{"compound": "thermal ALD recipe for Cu on Cu(111) (Cu(acac)2 dose, purge, (CH3)2NNH2 dose, purge)", "system": "doses: 10 Pa for 2 s then 100 Pa for 10 s, with 5 s purges, acac: acetylacetonate", "method": "a mean-field microkinetic model on optB88-vdW//rev-vdW-DF2 (worse than guessing on published processes)", "remark": "this model missed its lab check; the precursor already loosens a ligand as it lands; the model has no sink for the precursor's carbon, so any that stays limits growth; saturation is unsure, as dense layers rebuild the surface; no growth of Cu; that may be false, as this functional puts deposition too far uphill", "net Cu growth per cycle at 300 °C [atoms/nm²]": 0.022}